Calculated properties

When the reaction Al(iPr-amd)Cl* → Al(iPr-amd)* + Cl* on Al/Cu-terminated η2-CuAl(001) (axes b < c < a) (iPr-amd: N,N'-diisopropylacetamidinate) is calculated with rev-vdW-DF2 (remark: this method missed its lab check), the forward barrier E_a,fwd, referenced to the adsorbed reactant is 0.98 eV.

We ran ωB97M-V//ωB97X-D3(BJ) on the gas-phase dissociative electron attachment e⁻ + ScH(NEtMe)2 → Sc(NEtMe)2 + H⁻ (remark: not checked against measurements) and found that its E_th (thermochemical, 0 K) is 2.48 eV.

When the lanthanum–tin complex (La_Hf–Sn_Hf) in baddeleyite-type hafnium dioxide (charge 0, spin 1/2, about C1 symmetry, nucleus: Hf with 7 O at 2.03 to 2.21 Å, 2.18 Å from the atom with the most spin) is calculated with PBEsol on HSE06 geometries, the Voronoi atomic spin population ρ is -0.005 electrons.

When O vacancy with added H near the amorphous HfO2/amorphous InGaZnO4 interface (distance from interface 2 into the amorphous InGaZnO4: 2.0 Å) is calculated with hybrid DFT (HSE06) (remark: one site in one model; a nearby site is lower; a lower state of another sort isn't counted; a lower structure may be missing; the passivant doesn't stay bonded at the defect; its depth differs with its charge; not checked against measurements), the dissociation energy for release of a free H atom, defect charge q = +2 in both initial and final states is 2.02 eV.

We ran r²SCAN with HSE06 band edges on potassium incorporated on the gallium sublattice in gallium monophosphide (remark: such peaks were too low in GaN) and found that its PL peak position for radiative hole capture by the -2 charge state is 0.95 eV.

We ran binary-encounter-Bethe (BEB) theory on G0W0 levels//ωB97X-D3(BJ) on gaseous AlMe(OtBu) (name: (tert-butoxo)(methyl)aluminium) (remark: not checked against measurements) and found that its Maxwellian EII rate coefficient at kT_e = 2 eV is 7.4e-16 m³/s, its Maxwellian EII rate coefficient at kT_e = 3 eV is 4.9e-15 m³/s, its Maxwellian EII rate coefficient at kT_e = 5 eV is 2.9e-14 m³/s and its Maxwellian EII rate coefficient at kT_e = 10 eV is 1.4e-13 m³/s.

When manganese incorporated on the gallium sublattice in Ga3AlP4 (space group P-43m) (alloy with an ordered atomic arrangement) is calculated with r²SCAN with HSE06 band edges (remark: such peaks were too low in GaN; this method missed its lab check on levels), the emission peak energy for radiative electron capture in charge state 0 is 1.38 eV.

When the lanthanum–hydrogen complex (La_Zr–H_i) in hafnium zirconate (space group Pc) (polar orthorhombic phase, Hf and Zr in alternate (001) planes, charge +1, spin 1/2, about C1 symmetry, nucleus: Zr with 7 O at 2.02 to 2.27 Å, 2.12 Å from the atom with the most spin) is calculated with r²SCAN on HSE06 geometries (remark: a lower, rearranged state exists; the isotropic part lacks core polarization; in a test radical the isotropic part was over 25% off the all-electron value), the b(⁹¹Zr) (axial hf coupling, A∥ = a + 2b) is -0.82 MHz.

We ran DFT (r2SCAN) on an In atom (bonded to 5 O; 3.85 Å from the defect) at an O vacancy holding one H (charge +1; as H on metal; the missing O was bonded to 1 In and 2 Ga; nearest metals Ga at 1.7 Å, Ga at 2.1 Å, In at 2.5 Å, Ga at 3.0 Å and Zn at 3.6 Å) in amorphous 3:2:1 indium-gallium-zinc oxide (remark: such values missed their lab check, which had only other elements; a learned potential made the glass) and found that its ¹¹⁵In quadrupole coupling C_Q (eQV_zz/h) is 206 MHz and its electric-field-gradient (EFG) asymmetry η is 0.47.

When the transition state for the gas-phase protolysis reaction WBr5 + PH3 → W(PH2)Br4 + HBr (doublet pathway) is calculated with ωB97X-D3(BJ), the r(W–Br) for the bond being broken is 2.78 angstrom, the MBO(W–Br) for the breaking bond is 0.49, the r(H–P) for the bond being broken is 1.92 angstrom, the MBO(H–P) for the breaking bond is 0.26, the r(W–P) for the bond being formed is 2.53 angstrom and the Mayer bond order of the developing tungsten–phosphorus bond is 0.91.

When a surface Ta atom (bonded to 5 O, and to O of the adsorbate; 1.9 Å below the adsorbate-free surface's top heavy atom) beside intact adsorbed MoO2Cl2 on a-Ta2O5 (4.7 OH/nm²) (0.79 nm⁻² coverage) is calculated with r²SCAN+rVV10 (remark: one small patch, and a learned potential made the glass; the surface is metastable, as it has a lower form), the smallest bond length d(Ta–O) is 1.88 angstrom, the distance from Ta to its farthest bonded O neighbor is 2.09 angstrom and the Ta(surface)-O(adsorbate) bond distance is 2.19 angstrom.

When a surface F atom (bonded to B of the adsorbate; 2.7 Å above the adsorbate-free surface's top heavy atom) beside reacted BCl3 (split into BCl2F (with F from the slab, with no bond to the surface) and Cl (on Si)) on F-terminated Si(111) (one F per top-layer Si atom) (0.87 nm⁻² coverage) is calculated with PBEsol ΔSCF on r²SCAN+rVV10 geometries (remark: its lab check passed, but had no case like this; an idealized termination; other products may be lower), the F 1s core ionization energy (relative to the vacuum level of the surface with no adsorbate, calibrated using one experimental peak) is 693.02 eV.

We ran r²SCAN on HSE06 geometries on the zirconium–sodium complex (Zr_Si–Na_i) in α-quartz silicon(IV) oxide (charge 0, spin 1/2, about C1 symmetry, nucleus: O with 2 Si at 1.62 to 1.63 Å, 3.32 Å from the atom with the most spin) (remark: this charge is never the stable one; in a test radical the isotropic part was over 25% off the all-electron value) and found that its a_iso(¹⁷O) is -14.4 MHz and its anisotropic part b of the ¹⁷O hyperfine interaction (A∥ = a_iso + 2b) is -1.65 MHz.

We ran ωB97M-V//r²SCAN+rVV10 on ZrCp(NMe2)3 adsorbed on Ge(100)-(2×1), with one OH and one H on each dimer, and every OH on the same side of the row (associative (non-dissociative) adsorption at 0.78 nm⁻²) (remark: not checked against measurements; at best metastable, as a reacted form is lower in r2SCAN+rVV10) and found that its ΔE_ads (negative means binding) is -1.20 eV.

When the reaction TiCl3* → TiCl2* + Cl* (further dissociation; following TiCl4 → TiCl3* + Cl*; the grafted Ti is bonded to two O of the surface) on bare monoclinic ZrO2(-111) (1.33 nm² cell) is calculated with r²SCAN+rVV10 (remark: not checked against measurements), the energy of the products relative to the reactants is -0.11 eV.

We ran DFT (PBEsol) on Mo diffusion along the Σ11 symmetric tilt grain boundary of fcc Rh with boundary plane (113) and tilt axis [1-10] (remark: the same calculation in r2SCAN missed its lab check) and found that its energy of substitutional Mo relative to the lowest-energy Mo configuration there is 0.00 eV and its excess energy of the Mo_Rh–V_Rh defect complex over the most favorable Mo state there is 1.68 eV.